Simulation summary

crystal	space group	method	spontaneous magnetization [T]	electron spin polarisation at εF [%]
Eu4AsSe3	I4/mmm, no. 139	r²SCAN+rVV10	1.41	100
La2PdO5	I4/m	DFT (r2SCAN)	0.19	-99